{"formula": "ceria (cerium(IV) oxide)", "sg": "No. 225", "case": "substitutional lead impurity at the cerium site", "xc": "r²SCAN", "net atomic charge of Pb from Bader analysis, defect charge state +3 [e]": 2.20, "net atomic charge of Pb from Bader analysis, defect charge state +2 [e]": 2.21, "net atomic charge of Pb from Bader analysis, defect charge state 0 [e]": 2.16, "net atomic charge of Pb from Bader analysis, defect charge state -2 [e]": 1.48}
{"formula": "zinc-blende ZnS", "sg": "F-43m", "case": "Pb on Zn's site", "xc": "r²SCAN", "net atomic charge of Pb from Bader analysis, defect charge state +2 [e]": 1.27, "net atomic charge of Pb from Bader analysis, defect charge state +1 [e]": 1.11, "net atomic charge of Pb from Bader analysis, defect charge state 0 [e]": 1.00}